formula  space group  case  functional  result
La4Sc intermetallic  I4/mmm  (110) face, slab thickness = 10.2 Å  r2SCAN+SOC  mean density of states in a window of roughly ±0.2 eV centred on E_F 1.697 states/eV per atom
Pt3Cu4  I4/mmm  (100) surface, 6.8 Å film  r2SCAN+SOC  mean density of states in a window of roughly ±0.2 eV centred on E_F 0.573 states/eV per atom
Hf2MnRh  Fm-3m  (110) surface, 11.2 Å film  r2SCAN  mean density of states in a window of roughly ±0.2 eV centred on E_F 0.542 states/eV per atom; spin polarisation in the vicinity of the Fermi level -28.57 %; largest local magnetic moment (spin contribution) 3.357 Bohr magnetons
Ba2Ag intermetallic  Pnma  (010) face, slab thickness = 7.1 Å  r2SCAN  mean density of states in a window of roughly ±0.2 eV centred on E_F 1.103 states/eV per atom
Sc2Cu2Sn intermetallic  Cmmm  (110) face, slab thickness = 7.9 Å  LDA  mean density of states in a window of roughly ±0.2 eV centred on E_F 0.793 states/eV per atom
TiNbNi2Zn2 intermetallic  P-3m1  -  r2SCAN  mean density of states in a window of roughly ±0.2 eV centred on E_F 0.420 states/eV per atom
scandium iridium oxide ScIrO4  P21/c  (001) face, slab thickness = 10.6 Å  PBEsol  mean density of states in a window of roughly ±0.2 eV centred on E_F 0.619 states/eV per atom
TiRh intermetallic  Cmcm  (001) face, slab thickness = 8.5 Å  PBEsol  mean density of states in a window of roughly ±0.2 eV centred on E_F 0.847 states/eV per atom
MgPd8  I4/mmm  (110) surface, 11.7 Å film  HSE06  mean density of states in a window of roughly ±0.2 eV centred on E_F 0.793 states/eV per atom
NbW3 intermetallic  Fm-3m  (110) face, slab thickness = 6.7 Å  MS-PBEl  mean density of states in a window of roughly ±0.2 eV centred on E_F 1.026 states/eV per atom
ScTi2PtN  I4/mcm  (100) surface, 11.4 Å film  HISS  mean density of states in a window of roughly ±0.2 eV centred on E_F 0.206 states/eV per atom
RhCo2 intermetallic  P4/nmm  -  PBEsol  mean density of states in a window of roughly ±0.2 eV centred on E_F 1.307 states/eV per atom; spin polarisation in the vicinity of the Fermi level -27.30 %; largest local magnetic moment (spin contribution) 1.700 Bohr magnetons